DFT results

Crystal, Space group, System, Method, Remark, Result, experiment
Cs3MnO4, "I-42m, No. 121", -, HSE, -, total magnetic moment per atom 0.25 Bohr magnetons per atom, -
ordered Pd2In0.5Ga2.5, "Cm, No. 8", [010]–[100] shear strain: +2.25%, PET-OMat-S (machine-learned potential), -, E_strain 0.765 meV atom⁻¹; shear stress 0.639 GPa, -
LuMg2La, "Fm-3m, No. 225", -, GGA-PBEsol, -, DOS near E_F (about ±0.2 eV) 1.031 states/eV per atom; average v_F 3.212 10⁵ m/s, -
ZnIn8, I4/mmm, -, GGA-PBEsol, doubtful, DOS near E_F (about ±0.2 eV) 0.406 states/eV per atom, -
SrCu2O3, "Pmmn, No. 59", -2% uniaxial strain parallel to [001], MS1, -, DOS near E_F (about ±0.4 eV) 0.294 states/eV per atom, -
Lu2ScAuO6, "P-1, No. 2", -, r²SCAN, -, volume 12.5 Å3/atom, -
Ti8C2N3, C2/m, +0.75% biaxial strain in the (001) plane, GGA-PBEsol, -, volume 11.7 Å3/atom, -
PtNi5Al6, "Cmmm, No. 65", -, GGA-PBEsol, -, E_f -0.70 eV per atom, -
Ti3Pd3Si2Ge, "P-6, No. 174", -, DFT-LDA, -, E_f -0.85 eV per atom, -
lead(IV) oxide, "C2/m, No. 12", -, GGA-PBEsol, -, E_f -0.89 eV per atom, "PbO2 (tetragonal, P42/mnm): formation enthalpy -277 kJ/mol"
Ru6Al4SiGe, C2/m, -1% uniaxial strain along [100], GGA-PBEsol, -, volume 12.9 Å3/atom, -
Ba6SnO8, "Fm-3m, No. 225", -, WC, -, E_f -2.56 eV per atom, -